DFT results

PET-MAD-S 1.6 (machine-learned potential) run on SnSi₅ (Amm2) finished: volume = 22.3 Å³ per atom